Computed values

According to r²SCAN+rVV10//rev-vdW-DF2, the reaction Ir(MeCp)(cod)* → Ir(MeCp)* + cod* on Ir(111) precovered with 5.0 O per nm² (1.61 nm² cell, cod: 1,5-cyclooctadiene) (remark: the same calculation in rev-vdW-DF2 missed its lab check on clean surfaces' barriers; the barrier may be too high, as the path starts above the reactants' lowest state; DFT didn't follow the whole path) has a reaction barrier measured from the adsorbed reactant of 2.09 eV and an energy of the activated complex relative to the reactant in the gas phase of 0.24 eV.
According to transition-state theory on r²SCAN+rVV10, one H2O molecule in amorphous CaMgSi2O6 (at one cell's bottleneck, in a ring of 3 Mg, 2 Si and 5 O atoms, centred 1.52 Å from the nearest atom of the undisturbed glass, closest contact H to O 1.54 Å) (remark: not checked against measurements; a learned potential made the glass; bonds of the glass change; may hold only below about 10^-7 Pa; for the intact gas, which may also react with the glass; one of the path's saddles is unconfirmed, so the barrier may be too low; a lower path may be missing; uncertain by an order of magnitude or more; a real film may be far more permeable) has a log_10 of the 25 °C dilute-gas permeability through that cell, expressed in mol s⁻¹ m⁻¹ Pa⁻¹ of -22.5.
According to RPBE on r²SCAN geometries, amorphous Ru₇₀Ta₃₀ with one Ru atom replaced by P (mean over sites) (remark: not checked against measurements; a learned potential made the glass) has a substitution energy relative to bulk P and bulk Ru of -1.17 eV.
According to HSE06 on r²SCAN geometries, an O atom (bonded to 2 In and 1 Zn; 3.57 Å from the defect) at interstitial H (charge +1; as a hydroxyl; nearest metals In at 2.6 Å, In at 2.7 Å, In at 2.8 Å, In at 2.9 Å and In at 3.1 Å) in a-InZnO (In:Zn = 5:1) (remark: such values missed their lab check; a learned potential made the glass) has a nuclear quadrupole coupling constant C_Q of ¹⁷O of -2.52 MHz.
At the r2SCAN level, an In atom (bonded to 6 O at 2.08 to 2.26 Å) in a-InZnO (In:Zn = 1:1) (defect-free, quenched sample 5) (remark: such values missed their lab check, which had only other elements; a learned potential made the glass) shows a ¹¹⁵In quadrupole coupling C_Q (eQV_zz/h) of -188 MHz and an electric-field-gradient (EFG) asymmetry η of 0.55.
At the HSE06-D3(BJ)//r²SCAN+rVV10 with a ωB97M-V cluster correction level, the etch step (*N)2(*NH)SiCl + HCl(g) + H2O(g) → (*N)(*NH)SiCl2 + *NH + H2O(g) (HCl breaking the Si-N back bond (to *N), with H2O as the proton's relay) on (0001) surface of β-Si₃N₄ terminated by NH₂ (6.0 nm⁻²) and NH (6.0 nm⁻²) (1.50 nm² cell) (remark: not checked against measurements; a proton is already shared or passed in the adsorbed state) shows a combined adsorption energy E_ads of both molecules in the pre-reaction complex (negative if favourable) of -1.68 eV.
According to harmonic transition-state theory on RPBE//rev-vdW-DF2, the reaction Ru(tmm)(CO)3* → Ru(CH2C(CH)CH2)(CO)3* + H* on Ru(0001) precovered with 7.5 CO per nm² (1.59 nm² cell, tmm: trimethylenemethane) (remark: may be too fast, as any rise to the separated fragments isn't counted; the reactant is unbound in this method, so this means little) has a log10 of the forward rate coefficient in s⁻¹ at 200 °C of 9.1, a log10 of the forward rate coefficient in s⁻¹ at 300 °C of 9.8 and a log10 of the forward rate coefficient in s⁻¹ at 400 °C of 10.4.
At the PBEsol level, Mo at the Cu/TaN coincidence phase boundary, (111) plane of Cu against the Ta-terminated (0001) plane of WC-type TaN (one solute atom per 0.66 nm², matched at 4:3 surface cells, rotated by 30°, TaN strained by -0.6% and -0.6%) (remark: the same calculation in r2SCAN missed its lab check; an idealized interface, with no sites tried inside the TaN; the conductor would break within itself first) shows a Rice-Wang change in work of separation per solute atom, solute on the TaN fracture surface (negative if embrittling) of 0.70 eV.
According to HSE06, F on O's site next to Li on Be's site in wurtzite BeO in P63mc (in its lowest form at each charge) (remark: not checked against measurements) has an ε(+1/0) − E_VBM at ΔV/V = -1.5% (hydrostatic) of 0.186 eV, an ε(+1/0) − E_VBM at ΔV/V = +1.5% (hydrostatic) of 0.245 eV, a CTL (+1/0) referenced to the valence band edge, -2% in-plane biaxial strain on (001) of 0.061 eV, a CTL (+1/0) referenced to the valence band edge, +2% in-plane biaxial strain on (001) of 0.266 eV, a Fermi level above EV at which the stable charge state changes between +1 and 0, for the lowest-energy defect orientation at -1% strain under uniaxial stress along [100] of 0.191 eV and a Fermi level above EV at which the stable charge state changes between +1 and 0, for the lowest-energy defect orientation at +1% strain under uniaxial stress along [100] of 0.223 eV.
At the DD-RSH-CAM level, Pd_Ga in gallium antimonide (remark: this charge state isn't settled) shows a Pd–Sb nearest-neighbour bond length for charge +1 of 2.54 Å and a displacement of Pd from the lattice site in charge state +1 of 0.15 Å.
At the r2SCAN level, a Ga atom (bonded to 5 O; 3.28 Å from the defect) at an O vacancy holding one H (charge -1; as H on metal; the missing O was bonded to 1 In, 2 Ga and 1 Zn; nearest metals Ga at 1.7 Å, Zn at 2.1 Å, In at 2.3 Å, Ga at 2.6 Å and Ga at 3.4 Å) in amorphous In-Ga-Zn oxide (In:Ga:Zn = 1:4:1) (remark: such values missed their lab check; a learned potential made the glass; metals trap two of the electrons, and in HSE06 such forms are almost never as stable as charge +1; includes a lasting rearrangement of the glass) shows a ⁷¹Ga quadrupole coupling C_Q (eQV_zz/h) of 16.2 MHz and an electric-field-gradient (EFG) asymmetry η of 0.23.
At the r²SCAN on r²SCAN+rVV10 geometries level, a surface Cu atom (bonded to 9 Cu, and to Al of the adsorbate; level with the adsorbate-free surface's top heavy atom; one of 2 alike) beside the adsorbed product of the step AlHMe2 → AlMe2* + H* on bare Cu(111) (coverage 1.14 per nm²) (remark: the product may have lower forms) shows a Bader charge on Cu in the ground state of -0.06 e, a q_Bader(Cu) with the core hole (hole charge included) of 0.45 e and a max–min spread in initial-state Cu 2p3/2 chemical shifts among like atoms of 0.34 eV.
According to r²SCAN+rVV10, the band of the O-H stretch of hydrogen-bonded OH bonded to Si (the lower in wavenumber of 2 such; 2 modes per cell) at the reacting site before the step O-H* + SiMe3(NMe2) → O-SiMe3* + HNMe2 on (0001) surface of α-quartz SiO₂ bearing 9.7 geminal silanols per nm² (1.4 nm² cell) (remark: such values missed their lab check in r2SCAN+rVV10; rough for a hydrogen-bonded group) has a 0→1 transition wavenumber (Morse oscillator estimate) of 3171 cm⁻¹.
At the r²SCAN ΔSCF on r²SCAN+rVV10 geometries level, a surface As atom (bonded to 2 Ga and In, and to O of the adsorbate; 0.5 Å below the adsorbate-free surface's top heavy atom) beside reacted H2O2 (split into OH (on As) and OH (on Ga)) on bare In0.5Ga0.5As(110) (coverage 0.69 per nm²) (remark: its lab check passed, but had no case like this; the alloy is an ordered stand-in; its calibration, in a metal, may not carry over; other products may be lower) shows an As 3d5/2 core-level binding energy (CLBE, from the surface's pre-adsorption vacuum level, aligned to one measured peak) of 46.71 eV.
At the ωB97M-V//r²SCAN+rVV10 level, the ligand transfer F* + HCl → Cl* + HF, which hands Cl to a top La atom (originally bonded to 9 F) on (0001) LaF₃ (1.33 nm² cell) (remark: r2SCAN+rVV10 missed its lab check on barriers; a more strongly bound state lies off this path) shows a largest cumulative energy rise from any state to a later one on the reaction and desorption pathway of 0.50 eV.
At the rev-vdW-DF2 level, SiH₂CH₃ on Si-terminated TaSi₂(101̄2) with 9.2 Cl atoms per nm² preadsorbed (1.53 nm² cell) (remark: this method missed its lab check on clean surfaces; the surface itself rearranges; the layer rearranges into a higher form than its reference, and a lower one may exist; an adsorbed state may be short-lived; the layer has a lower arrangement that the search missed; may include a further rebuilding of the surface; the layer is metastable) shows an E_f [CH₄(g)/SiH₄(g)/H₂(g) reference] of 0.78 eV and a ΔΔE_ads vs. clean surface (positive = weaker binding) of 1.61 eV.